DFT results

[r2SCAN meta-GGA] Ge at the Σ11 (113)[1-10] symmetric tilt grain boundary in fcc Rh, most stable site, one solute atom per 0.84 nm²: nearest Rh neighbor distance of the Ge solute = 2.47 Å, Ge solute charge from Bader analysis = 0.47 e, volume of the Voronoi polyhedron around the Ge solute = 13.9 Å^3